Simulation summary

- ZnSe (space group R3m), (11-20) surface, ending in ZnSe over ZnSe: r2SCAN meta-GGA outer atoms move out from slab middle (Zn) -0.49 Å, outer atoms move out from slab middle (Se) 0.15 Å
- ThCr2Si2-type Co<sub>2</sub>P<sub>2</sub>Sr(001) surface (space group I4/mmm, no. 139), terminated by a half-occupied layer of Sr, with P beneath: r2SCAN meta-GGA outer atoms move out from slab middle (Sr) -0.33 Å
- NbPt<sub>4</sub>Rh(010) surface (space group Cmmm, no. 65), terminated by 2 Pt, with NbRh beneath: r2SCAN meta-GGA outer atoms move out from slab middle (Pt) -0.06 Å
- Hf<sub>2</sub>MoO<sub>6</sub>(010) surface (space group P-1, no. 2), Hf-terminated, with O beneath: r²SCAN+U outer atoms move out from slab middle (Hf) -0.56 Å